Computed values

compound	space group	system	method	remark	result
Ca1 O6 Sr1 Ti2	#121	Cl_O (site 2 of 2), doped with 8.33% chlorine	DFT-PBEsol	doubtful: the moment doesn't fit the electron count, so bands are partly filled on this k-mesh	total magnetic moment per cell 0.664 μ_B; largest on-site spin moment 0.169 μ_B
ordered Zr0.5Ti0.5O2	#26	Va_Ti×, 24-atom supercell	DFT-PBEsol	-	total magnetic moment per cell 2 μ_B
Fe1 Nb1 O6 Pb2	#25	N_O (next to 2 Nb), doped with 16.7% nitrogen	DFT-r2SCAN	not the ground state; doubtful: the moment doesn't fit the electron count, so bands are partly filled on this k-mesh	total magnetic moment per cell 4.122 μ_B; largest on-site spin moment 3.441 μ_B
Al1 B1 N2	#160	Ge_Al, substitution level 1/7	DFT-PBEsol	doubtful	total magnetic moment per cell 0.139 μ_B; largest on-site spin moment 0.006 μ_B
ordered W0.75Mo0.25S2	#187	Bi_S (site 1 of 4), substitution level 1/24	r2SCANh	doubtful	total magnetic moment per cell 1 μ_B
S1 Se1	#3	Sb_S (next to 1 S and 1 Se), doped with 8.33% antimony	DFT (LDA)	doubtful	total magnetic moment per cell 0.000 μ_B; largest on-site spin moment 0.000 μ_B
ordered W0.5Mo0.5O3	#11	N_O (site 6 of 6), doped with 8.33% nitrogen	DFT (LDA)	-	total magnetic moment per cell 1 μ_B; largest on-site spin moment 0.292 μ_B
B1 O4 Sb1	#82	Va_Sb×, 24-atom supercell	DFT (LDA)	-	total magnetic moment per cell 5 μ_B; largest on-site spin moment 0.683 μ_B
Al1 Ga1 In2 O6	#146	Va_In× (site 2 of 2), 40-atom supercell	DFT-PBE	-	total magnetic moment per cell 2.999 μ_B; largest on-site spin moment 0.371 μ_B
ordered AlP0.5As0.5	#160	P_i×, +1.2% biaxial strain in the (0001) plane (cubic {111}), 28-atom supercell	DFT-r2SCAN	-	total magnetic moment per cell 1 μ_B; largest on-site spin moment 0.141 μ_B
TaNbCo4	F-43m	neutral Ta vacancy, 24-atom cell	LAK	doubtful	total magnetic moment per cell 29.98 μ_B
Hf1 O8 Si2 Zr1	#119	Va_Si× (site 1 of 2), 36-atom supercell	DFT-PBEsol	-	total magnetic moment per cell 4 μ_B; largest on-site spin moment 0.799 μ_B
delafossite CuRhO2	R-3m	Pd substituting for Rh, 1 in 7	LDA+U	doubtful: the moment doesn't fit the electron count, so bands are partly filled on this k-mesh	total magnetic moment per cell 0.562 μ_B; largest on-site spin moment 0.276 μ_B
NaAgTa2S6	C2/m	W substituting for Ta, 1 in 6	DFT-PBE	doubtful	total magnetic moment per cell 0.184 μ_B; largest on-site spin moment 0.093 μ_B
Ba1 Ni1 Se2	#166	As_Se, substitution level 1/16	DFT-PBEsol	doubtful: the moment doesn't fit the electron count, so bands are partly filled on this k-mesh	total magnetic moment per cell 3.124 μ_B; largest on-site spin moment 1.104 μ_B
CdAlInTe4	I-4	neutral Cd vacancy, 35-atom cell	DFT-PBEsol	doubtful	total magnetic moment per cell 0.000 μ_B
ordered AlP0.5Sb0.5	#115	Si_Al, substitution level 1/16	DFT (LDA)	doubtful	total magnetic moment per cell 0.071 μ_B; largest on-site spin moment 0.010 μ_B
O3 W1	#113	N_O (next to 1 W), doped with 4.17% nitrogen	DFT-r2SCAN	-	total magnetic moment per cell 1 μ_B; largest on-site spin moment 0.526 μ_B
RbCaF3	Pm-3m	neutral Rb vacancy, 40-atom cell	DFT-r2SCAN	-	total magnetic moment per cell 1 μ_B
Al6 Ga2 N7 Si1	#6	distant dopant pair	PBE+D3(BJ)	doubtful: the moment doesn't fit the electron count, so bands are partly filled on this k-mesh	total magnetic moment per cell 0.735 μ_B; largest on-site spin moment 0.133 μ_B
wollastonite (CaSiO3)	#2	In_Si (site 2 of 3), substitution level 1/6	r2SCAN+rVV10	-	total magnetic moment per cell 1 μ_B; largest on-site spin moment 0.151 μ_B
ordered MnS0.5Se0.5	#166	Va_Se×, 28-atom supercell	PBEsol+U	-	total magnetic moment per cell 0.000 μ_B; largest on-site spin moment 4.410 μ_B
Ge1 Li2 O3	#36	N_O (4-fold site), substitution level 1/18	DFT-r2SCAN	-	total magnetic moment per cell 1 μ_B; largest on-site spin moment 0.578 μ_B
H1 Lu1 S1	#129	Va_H×, 24-atom supercell	DFT-r2SCAN	doubtful: the moment doesn't fit the electron count, so bands are partly filled on this k-mesh	total magnetic moment per cell 0.852 μ_B; largest on-site spin moment 0.028 μ_B
Ba2 O6 Ti1 Zr1	#8	Va_O× (next to 2 Zr), 30-atom supercell	PBEsol+U	doubtful: the moment doesn't fit the electron count, so bands are partly filled on this k-mesh	total magnetic moment per cell 1.674 μ_B; largest on-site spin moment 0.292 μ_B
M'-YTaO4	P2/c	neutral Ta vacancy, 24-atom cell	DFT (LDA)	-	total magnetic moment per cell 5 μ_B; largest on-site spin moment 1.087 μ_B
Ge1 S2	#12	Bi_Ge, substitution level 1/12	rev-vdW-DF2	-	total magnetic moment per cell 1 μ_B; largest on-site spin moment 0.133 μ_B
Ge1 N4 Si2	#1	Va_N× (site 9 of 16), 28-atom supercell	r2SCAN+rVV10	doubtful	total magnetic moment per cell 0.500 μ_B; largest on-site spin moment 0.047 μ_B
Al5 Ga1 P4 Sb2	#8	Mg_Al (site 3 of 5), doped with 20% magnesium	DFT-r2SCAN	doubtful	total magnetic moment per cell 0.333 μ_B; largest on-site spin moment 0.123 μ_B
ordered AlP0.8As0.2	#82	Al_As×, 40-atom supercell	r2SCAN+D3(BJ)	-	total magnetic moment per cell 2 μ_B; largest on-site spin moment 0.201 μ_B
Cs1 Hg1 Sb1	#194	Sn_Sb, doped with 12.5% tin	DFT-PBEsol	doubtful: the moment doesn't fit the electron count, so bands are partly filled on this k-mesh	total magnetic moment per cell 0.683 μ_B; largest on-site spin moment 0.163 μ_B
As1 Be1 Na1	#194	Fe_Be, substitution level 1/8	DFT-r2SCAN	-	total magnetic moment per cell 4 μ_B; largest on-site spin moment 3.244 μ_B